Computed values

## orthorhombic Zn2GaMg intermetallic (Pmma), -1% uniaxial strain parallel to [001]
PBEsol results
mean density of states in a window of roughly ±0.2 eV centred on EF: 0.307 states/eV per atom
strain energy: 0.475 meV per atom
uniaxial tensile stress (negative in compression): -0.760 GPa

## Mo4AuGeC2 (P-6m2), -1.6% uniaxial strain along [11-20]
r2SCAN results
mean density of states in a window of roughly ±0.2 eV centred on EF: 0.534 states/eV per atom
strain energy: 2.386 meV per atom
uniaxial tensile stress (negative in compression): -3.619 GPa

## tetragonal BaZnCd6 intermetallic (P4/mmm)
LDA results
mean density of states in a window of roughly ±0.2 eV centred on EF: 0.478 states/eV per atom

## cubic zirconium iron lead oxide ZrFePb2O6 (Fm-3m), fixed TiFePb2O6 cell
TM results
mean density of states in a window of roughly ±0.2 eV centred on EF: 0.353 states/eV per atom
spin polarisation near the Fermi level: -100 %
highest spin magnetic moment among all atomic sites: 1.557 μ_B

## cubic NbRu2Mg intermetallic (Fm-3m)
r2SCAN results
mean density of states in a window of roughly ±0.2 eV centred on EF: 0.711 states/eV per atom
average electron speed at the Fermi level: 4.225 10⁵ m/s
GH: 89.24 GPa
Young's modulus (Voigt–Reuss–Hill average): 233.4 GPa
single-crystal elastic constant C11: 325.0 GPa
single-crystal elastic constant C12: 140.9 GPa

## orthorhombic VMnCoNi intermetallic (Pmmm)
PBEsol+SOC results
remark: doubtful
mean density of states in a window of roughly ±0.2 eV centred on EF: 0.932 states/eV per atom
highest spin magnetic moment among all atomic sites: 1.723 μ_B
largest orbital moment magnitude on any atom: 0.015 μ_B

## orthorhombic Ni2Ag2Sn3 intermetallic (Amm2)
PBEsol results
mean density of states in a window of roughly ±0.2 eV centred on EF: 0.524 states/eV per atom
GH: 25.23 GPa
Young's modulus (Voigt–Reuss–Hill average): 69.25 GPa
Poisson's ratio from the Hill-averaged bulk and shear moduli: 0.372
longitudinal wave velocity of the polycrystalline aggregate: 3.752 km/s
speed of sound (shear waves, polycrystal): 1.692 km/s

## L12 TiAl3 (Pm-3m), -1% uniaxial strain parallel to [110]
mBEEF results
mean density of states in a window of roughly ±0.2 eV centred on EF: 0.541 states/eV per atom
average electron speed at the Fermi level: 5.392 10⁵ m/s
strain energy: 2.483 meV per atom
uniaxial tensile stress (negative in compression): -1.944 GPa

## monoclinic Ni2AgCu5 intermetallic (C2/m), +3% uniaxial strain parallel to [001]
PBEsol results
mean density of states in a window of roughly ±0.2 eV centred on EF: 0.559 states/eV per atom
highest spin magnetic moment among all atomic sites: 0.000 μ_B
strain energy: 5.338 meV per atom
uniaxial tensile stress (negative in compression): 4.950 GPa

## Ru3PtGa4 (R-3m)
LDA results
mean density of states in a window of roughly ±0.2 eV centred on EF: 0.329 states/eV per atom

## orthorhombic LaCd2SiN (Cmcm)
WC results
mean density of states in a window of roughly ±0.2 eV centred on EF: 0.229 states/eV per atom

## LaPb (I41/amd)
HSE06 results
mean density of states in a window of roughly ±0.2 eV centred on EF: 0.537 states/eV per atom
average electron speed at the Fermi level: 6.196 10⁵ m/s

## cubic MgAu2Ga intermetallic (Fm-3m)
PBEsol results
mean density of states in a window of roughly ±0.2 eV centred on EF: 0.282 states/eV per atom
average electron speed at the Fermi level: 11.20 10⁵ m/s

## hexagonal zirconium ruthenium aluminum carbide Zr4RuAlC2 (P-6m2)
r2SCAN results
mean density of states in a window of roughly ±0.2 eV centred on EF: 0.607 states/eV per atom

## rhombohedral In5PSb4 (R3m)
r2SCAN results
mean density of states in a window of roughly ±0.2 eV centred on EF: 0.038 states/eV per atom

## cubic Cr2Ir intermetallic (Fd-3m), (001) plane strained biaxially by +0.5%
PBEsol results
mean density of states in a window of roughly ±0.2 eV centred on EF: 0.769 states/eV per atom
strain energy: 0.965 meV per atom
average in-plane normal stress (+ tensile, − compressive): 2.512 GPa